Simulation summary

| Compound | Symmetry | Case | Theory | Substitution energy E_sub [eV] |
|---|---|---|---|---|
| TaAt4 | C2/m | I substituting for At (site 3 of 3), 1 in 24 | r2SCAN+D3(BJ)-ATM | -0.3 |